Computed values

The reaction La(NMe2)3* → La vacancy + La(NMe2)3(g) at a top La atom (originally bonded to 9 F) on LaF3(0001) (1.33 nm² cell) was studied in r2SCAN+rVV10 (remark: not checked against measurements; a state may be metastable), where its energy to desorb the etch product equals 5.14 eV.
w-GaN:Sc with Sc at 41.7% of cation sites, located in every other (0001) cation plane (unstressed, Ga28Sc20N48 simulation cell, collective (uniform) polarization switching through a layered hexagonal intermediate structure) was studied in r2SCAN+rVV10, where its saddle-point volume per cation site equals 23.83 Å^3, its c/a at the transition state equals 1.278 and its theoretical electronic band gap (at the transition state) equals 1.06 eV.
Within ωB97X-D3(BJ), the metathesis reaction InCl3 + AlI3 → InCl2I + AlClI2 in the gas phase is found to have a length of the reacting In–Cl bond in the first reactant of 2.28 angstrom, a Mayer bond order in reactant 1 of the In–Cl bond involved in the reaction of 1.06, a Hirshfeld atomic charge on indium in reactant 1 of 0.67 e, a length of the reacting Al–I bond in the second reactant of 2.43 angstrom, a MBO of the reacting Al–I bond in reactant 2 of 1.29 and a Hirshfeld charge on Al in the second reactant of 0.35 e.
Within HSE06 on r2SCAN geometries, an O atom (bonded to 1 In, 1 Ga and 2 Zn; 3.12 Å from the defect) at an O vacancy (charge +2; the missing O was bonded to 1 In and 2 Ga; nearest metals Ga at 1.9 Å, Ga at 2.2 Å, In at 2.3 Å, Zn at 2.8 Å and Zn at 2.9 Å) in amorphous InGaZnO4 (remark: such values missed their lab check; a learned potential made the glass) is found to have a nuclear quadrupole coupling constant C_Q of ¹⁷O of -2.60 MHz.
An O atom (bonded to 2 Ga and 1 Zn at 1.83 to 1.97 Å) in In-Ga-Zn oxide (amorphous, 3:1:1 metal atomic ratio) (defect-free, melt-quenched sample 4) was studied in LAK on r2SCAN geometries (remark: such values missed their lab check; a learned potential made the glass), where its nuclear quadrupole coupling constant C_Q of ¹⁷O equals 4.32 MHz.
CCHCHCHCCH2CH2CO(a) → CCHCHCHCCHCH2CO(a) + H(a) on the Rh(111) facet was studied in RPBE//rev-vdW-DF2 (remark: not checked against measurements), where its reaction energy at infinite separation of the adsorbed species equals 0.14 eV.
a free-standing (112) film of 8 cation layers cut from tetragonal (P42/nmc) HfO2 (indexed on a 3.6 × 3.6 × 5.2 Å cell, bare) was studied in HSE06 on r2SCAN+rVV10 geometries (remark: not checked against measurements; it may have no barrier to the lower form; only metastable; the k-mesh can miss a band edge), where its electron affinity (EA) from the bulk conduction band minimum, higher-vacuum-level face equals 0.67 eV and its electron affinity (EA) based on the bulk conduction band edge, on the side where the vacuum level is lower equals 0.65 eV.
An F atom (in F4P; bonded to P; F-P 1.60 Å; one of 2 alike) of reacted PF5 (split into F4HOP (with OH from the slab, with no bond to the surface) and F (on Si)) on α-cristobalite SiO2(101) with 4.9 single silanols per nm² (coverage 0.61 per nm²) was studied in r2SCAN+rVV10 (remark: other products may be lower), where its height above the topmost non-hydrogen atom of the adsorbate-free surface equals 2.8 angstrom.
A surface Al atom (bonded to 3 N, and to C of the adsorbate; 0.1 Å below the adsorbate-free surface's top heavy atom) beside intact adsorbed MgCp2 on clean AlN(10-10) surface (surface coverage 1.08 nm⁻²) was studied in r2SCAN ΔSCF on r2SCAN+rVV10 geometries (remark: its lab check passed, but had no case like this; partly dissociated, with a bond stretched by over 18%; its calibration, in a metal, may not carry over), where its aluminum 2p3/2 ionisation energy referred to the adsorbate-free surface's vacuum level after calibration against a single measured line equals 78.35 eV.
Within PBE0-D3(BJ)//ωB97X-D3(BJ), the gas-phase dissociative ionization e⁻ + AlPhCl → AlPh + Cl⁺ + 2 e⁻ (remark: not checked against measurements) is found to have a thermochemical threshold at 0 K of 16.69 eV.
Within ωB97X-D3(BJ), gaseous InCl(OiPr) (name: chloro(isopropoxo)indium) is found to have an In–Cl distance of 2.347 angstrom, an In–O distance of 2.003 angstrom and a Cl-In-O bond angle of 113 degrees.
Within r²SCAN, a defect pair of substitutional O on the N site and an O interstitial defect in β-Si3N4 (charge -1, on the N site with 3 Si at 1.73 Å, atom: O with 2 Si at 1.64 Å, part of the defect) is found to have an O Bader charge q (ground state) of -1.64 e.
A defect pair of substitutional F on the O site and substitutional Mg on the Zn site in B4 ZnO (charge state +1) was studied in r²SCAN (remark: such values missed their lab check, which had only other elements), where its initial-state Zn 2p core-level shift (CLS) in binding energy vs. pristine bulk, mean over 2 atoms 2.7 Å from the defect centre equals 1.02 eV, its initial-state Zn 2p core-level shift ΔEB with respect to the perfect crystal for the atom at 2.8 Å from the defect centre equals 1.01 eV, its initial-state Zn 2p core-level shift ΔEB with respect to the perfect crystal for the atom at 3.4 Å from the defect centre equals 0.35 eV, its initial-state Zn 2p core-level shift (CLS) in binding energy vs. pristine bulk, mean over 2 atoms 3.8 Å from the defect centre equals 0.32 eV and its initial-state Zn 2p core-level shift (CLS) in binding energy vs. pristine bulk, mean over 2 atoms 4.0 Å from the defect centre equals 0.32 eV.
perovskite SrTiO3 with 1 Ca substituting for Ti and 1 O vacancy per 8 formula units (relaxed to zero stress, lowest-energy configuration sampled, SG P1) was studied in r2SCAN+rVV10 (remark: not checked against measurements), where its maximum O displacement from the ideal position equals 0.44 angstrom.
A C atom (bonded to H and 2 C) of intact adsorbed acetylacetone (enol) on clean MgO(100) surface (surface coverage 0.71 nm⁻²) was studied in r2SCAN on r2SCAN+rVV10 geometries (remark: at best metastable, as a reacted form is lower; less sure, as electrons probably drifted into a level that the hole pulls down), where its q_Bader(C) with the core hole (hole charge included) equals -1.27 e and its increase in the adsorbate's Bader electron population with the core hole (an overestimate of the charge transfer) equals 0.15.
Within ωB97M-V without VV10//ωB97X-D3(BJ), gaseous TaEtCl4 (name: tetrachloro(ethyl)tantalum) (remark: not checked against measurements) is found to have a static electronic polarizability (αxx + αyy + αzz)/3 of 18.8 Å^3.
Within ωB97M-V//ωB97X-D3(BJ), Mg(allyl)(g) + e⁻ → Mg(g) + allyl⁻(g) (remark: not checked against measurements) is found to have a thermochemical threshold at 0 K of -0.11 eV.
the sublimation of 2 mol of solid BiI3 to 1 mol of gaseous Bi2I6 (layered, space group R-3, Z = 2 per primitive cell) was studied in r2SCAN+rVV10//rev-vdW-DF2 (remark: the same calculation in rev-vdW-DF2 missed its lab check on differences between like compounds), where its static-lattice sublimation energy equals 240.9 kJ mol⁻¹ and its molar sublimation enthalpy Δ_subH_m(298 K) equals 236.1 kJ mol⁻¹.
Substitutional Ta on the B site in zincblende BP (q = +2, Ta relaxed off-site, no electron–phonon scattering, defect density 1e20 cm⁻³) was studied in HSE06 (partly with r2SCAN force constants) + T-matrix and Boltzmann transport (remark: the same calculation in r2SCAN missed its lab check on dopants that give free carriers; from a small supercell, whose images affect the defect strongly), where its lattice thermal conductivity reduction at room temperature equals 81 % and its Δ(1/κ) at room temperature equals 7.7 m K/kW.
polar orthorhombic (Pca21) HfO2 with B on 12.5% of the cation sites and compensating vacancies on 3.12% of the O sites (stress-free, one quasi-random Hf28B4O62 cell) was studied in r2SCAN+rVV10 (remark: not checked against measurements), where its Hill bulk modulus, BH equals 181 GPa and its Hill-averaged shear modulus equals 85 GPa.
Al on the Au site in monoclinic intermetallic AuAl (space group P2_1/m) (the 2e Au site whose nearest neighbor is Al at 2.59 Å, cell with β = 92°) was studied in RPBE + defect scattering theory (remark: not checked against measurements), where its average residual resistivity per at.% over crystal directions, dilute limit equals 6.33 μΩ cm per at.%.
Within r2SCAN-D4//ωB97X-D3(BJ), gaseous Ru(OH)3 (name: trihydroxoruthenium) is found to have a quartet-state electronic energy with respect to the doublet state of 0.36 eV.
Within ωB97M-V/C-PCM//B3LYP-D4, the aqueous cleavage of the Si-O bond of Si(CH3)2-O in the ring Si(CH3)2O(SiH2O)2 (a cluster model of a low-k organosilicate) by HF (3 extra explicit H2O, [etchant] = 1 M, associative pathway) (remark: this method missed its lab check) is found to have a Gibbs free energy barrier at 25 °C (largest rise from the reactants or any preceding minimum) of 103.4 kJ mol⁻¹ and a log10 of the Eyring rate constant per bond (s⁻¹) at 25 °C and 1 M etchant of -5.3.
a single Ru adatom on two layers of pseudomorphic Ru on Ir(111) was studied in PBEsol (remark: not checked against measurements; the added element's arrangement is assumed), where its lowest-barrier direction's hop activation energy equals 0.641 eV.